Calculations on the (10-10) surface of WTi2O6 (P-31m) (8.6 Å film) with DFT-r2SCAN yield a surface energy γ of 1.48 J m-2.